First-principles data

* Co8Pt3 (space group C2/m): r2SCAN (remark: metallic, and in good metals electrons carry most of the heat) bulk-to-shear modulus ratio 2.55, vl 5.05 km/s, transverse sound velocity 2.56 km/s, average elastic wave velocity vm 2.87 km/s, θ_Debye 371 K, κph,min 1.1 W/m-K
* La8GaSb5 (space group I-4): r²SCAN+rVV10 (remark: metallic, and in good metals electrons carry most of the heat) bulk-to-shear modulus ratio 2.04, vl 3.75 km/s, transverse sound velocity 2.04 km/s, average elastic wave velocity vm 2.27 km/s, θ_Debye 213 K, κph,min 0.43 W/m-K
* Cu3SiS4 (space group Pmn21): r2SCAN (remark: metallic, and in good metals electrons carry most of the heat) bulk-to-shear modulus ratio 2.62, vl 5.69 km/s, transverse sound velocity 2.86 km/s, average elastic wave velocity vm 3.21 km/s, θ_Debye 369 K, κph,min 0.95 W/m-K
* Y2Zn2Ga (space group C2/m): r2SCAN (remark: metallic, and in good metals electrons carry most of the heat) bulk-to-shear modulus ratio 1.79, vl 4.63 km/s, transverse sound velocity 2.62 km/s, average elastic wave velocity vm 2.92 km/s, θ_Debye 313 K, κph,min 0.71 W/m-K
* TiMnPd6 (space group P4/mmm): r2SCAN (remark: metallic, and in good metals electrons carry most of the heat) bulk-to-shear modulus ratio 2.66, vl 5.03 km/s, transverse sound velocity 2.51 km/s, average elastic wave velocity vm 2.82 km/s, θ_Debye 342 K, κph,min 0.93 W/m-K
* Hf2TaC2 (space group C2/c): r2SCAN (remark: metallic, and in good metals electrons carry most of the heat) bulk-to-shear modulus ratio 1.48, vl 5.46 km/s, transverse sound velocity 3.26 km/s, average elastic wave velocity vm 3.60 km/s, θ_Debye 442 K, κph,min 1.1 W/m-K
* ordered Sc7Zr0.5Ti0.5 (space group Amm2): r2SCAN (remark: metallic, and in good metals electrons carry most of the heat) bulk-to-shear modulus ratio 1.56, vl 5.82 km/s, transverse sound velocity 3.42 km/s, average elastic wave velocity vm 3.80 km/s, θ_Debye 390 K, κph,min 0.84 W/m-K
* CaNiZn4 (space group Pmma): r2SCAN (remark: metallic, and in good metals electrons carry most of the heat) bulk-to-shear modulus ratio 2.58, vl 4.16 km/s, transverse sound velocity 2.10 km/s, average elastic wave velocity vm 2.36 km/s, θ_Debye 275 K, κph,min 0.71 W/m-K